We ran VASP (PBEsol) on the ruthenium (10-11) twin interface containing beryllium and phosphorus solutes and found that its separation work is 4.96 J m-2, its embrittling potency is 1.05 eV per solute and its grain-boundary expansion eGB is 0.739 Å.
We ran GGA-PBE on the (001) surface of Cs2LiPt3Ga4 (I4/mmm) and found that its E_surf is 0.03 J m-2.
We ran GGA-PBE on the (11-20) face of Ru3LaB2 (P6/mmm) and found that its vacuum work function is 3.85 eV.
When Pt2LaGe (Cmcm) is calculated with r²SCAN, the total magnetic moment per atom is 0.00 μ_B/atom.
We ran r²SCAN, of the electrons alone, at long wavelengths on BiSbBr4Cl2 (C2) and found that its refractive index (RI) is 2.105 and its n_max − n_min is 0.320.
When Ba3NiSi (P-6m2) is calculated with r²SCAN+rVV10, the volumetric mass density is 4.27 g/cm3, the crystal binding energy relative to isolated atoms is 3.53 eV atom⁻¹ and the N(EF) is 0.58 per eV per atom.
We ran r²SCAN+rVV10 on the (001) face of K2Na3N15 (C2/m) and found that its E_surf is 0.59 J m-2.
We ran VASP (PBE) on the TiN metal gate on 1.8 nm HfO2 over 0.5 nm SiO2 (cap plane: 1 Al, oxygen plane: 3 N, contact plane: 4 W) and found that its VGS(th) is -0.581 V, its log10 gate leakage is 0.835 A/cm², its channel charge density is 25.7 10¹²/cm² and its effective workfunction is 3.61 eV.
When SnRb2Cl6 (Fm-3m) is calculated with r²SCAN+rVV10, the electron band mass is 0.50 m₀.
When GaSb, doped with 10^18.87 cm⁻³ Zn, grown at 400 °C with anion share 0.6 is calculated with our DFT code (r²SCAN) (remark: in holes, at the solubility limit), the log₁₀(doping limit/cm⁻³) is 20.58.
When Ag(100)|NiO|NiO|NiO is calculated with our DFT code (r²SCAN), the Φ is 3.81 eV, the E_order is 132 meV, the stress in the film is 5.28 N/m and the separation work is 0.981 J m-2.
We ran r²SCAN+rVV10 on Cu2LaGe2 (I4/mmm) and found that its enthalpy of formation is -0.62 eV atom⁻¹.
We ran r²SCAN on AuKF6 (R-3) and found that its electronic part of the relative permittivity at the r²SCAN level is 2.52.
We ran r²SCAN on beta-GaO2H and found that its shallow-donor binding energy in the hydrogenic effective-mass approximation is 38.83 meV, its aB* of a hydrogen-like donor is 15.6 Å and its total (electronic + ionic) dielectric constant ε0 for screening of a point charge is 11.8.
We ran r²SCAN on the (101) face of PdLaSi3 (I4mm) and found that its E_surf is 1.23 J m-2.
We ran r²SCAN on AlCaSiH (P3m1) and found that its volume is 17.4 Å³/atom.
When 20-nm-thick silicon with 5×10²⁰ As atoms/cm³ on a wafer with 1×10¹⁸ B atoms/cm³ following heat treatment at 1250 °C for 0.003 s is calculated with VASP (LDA), the Rsh is 291 Ω/sq and the active surface doping concentration is 22.5 10¹⁹ cm⁻³.
We ran BEEF-vdW on LiLaP (P63/mmc) and found that its volumetric mass density is 4.66 g/cm3 and its N(EF) is 0.48 per eV per atom.
We ran an optimally tuned hybrid (PBE-based, with a spin-orbit correction) on 1T-GeI2 and found that its calculated smallest vertical gap minus fundamental gap at the optimally tuned hybrid level is 0.00 eV.
When BaAl2 (P4/nmm) is calculated with r²SCAN, the volume is 29.3 Å³/atom.
We ran VASP (PBEsol with hybrid band edges) on Si, doped with 10^20 cm⁻³ Al, grown at 1200 °C and found that its log10 p (cm^-3) is 19.99, its acceptor ionisation energy is 0.0327 eV and its thermodynamic supersaturation is 0.219 eV.
We ran r²SCAN+rVV10 on Na3ErCl6 (P21/c) and found that its volumetric mass density is 3.12 g/cm3 and its formation energy with respect to competing phases is -1 meV/atom.
When Ga2BeO4 (P21/m) is calculated with r²SCAN, the enthalpy of formation is -2.29 eV atom⁻¹.
We ran VASP (PBEsol) on GaP doped with C to 4×10¹³ cm⁻³ at a strain of +0.5% (remark: the next with an even envelope) and found that its separation from the next energy level is 26.2 meV.
We ran r²SCAN on LiPd2H (P-3m1) and found that its total magnetic moment per atom is 0.00 μ_B/atom.
When GaSe grown at 900 °C (anion share 1) with Cd at a doping level of 10^18.31 cm⁻³ is calculated with VASP (PBEsol), the log10 p (cm^-3) is 18.09, the base-10 logarithm of the compensating charge per cubic centimeter is 16.96 and the thermodynamic supersaturation is -0.0293 eV.
When Pd2Ni2MgSc4 (I4/mmm) is calculated with BEEF-vdW, the enthalpy of formation is -0.59 eV atom⁻¹.
When Ca3AsN (Pm-3m) is calculated with r²SCAN+rVV10, the enthalpy of formation is -1.32 eV atom⁻¹.
We ran r²SCAN+rVV10 on ZnPbNa2O4 (I-4) and found that its volumetric mass density is 5.64 g/cm3, its formation energy with respect to competing phases is 128 meV/atom and its crystal binding energy relative to isolated atoms is 3.75 eV atom⁻¹.
We ran r²SCAN on Br|Ge1Si1|CN with 25×10¹² electrons per cm² and found that its bandgap Stark shift is 41 meV, its applied gate voltage is 1.67 V and its gate-stack CET is 1.42 nm.
We ran r²SCAN+rVV10 on Sr2LiNI2 (P-3m1) and found that its volume is 26.3 Å³/atom.
When LiSnIO6 (P312) is calculated with r²SCAN+rVV10, the volumetric mass density is 6.16 g/cm3, the formation energy with respect to competing phases is 52 meV/atom and the crystal binding energy relative to isolated atoms is 3.82 eV atom⁻¹.